compound  symmetry  system  functional  result
MoW3S8  R3m  -2.25% biaxial strain in the (0001) plane  SevenNet-l3i5+D3(BJ) (machine-learned potential)  energy difference ΔE with respect to the unstrained lattice 16.47 meV/atom; direction-averaged in-plane stress σip (positive for tension) -7.110 GPa
Fe₃NiSi₈  Pmmm  -  DFT-PBE  density of states N(E) averaged over approximately EF ± 0.4 eV 0.568 states/eV per atom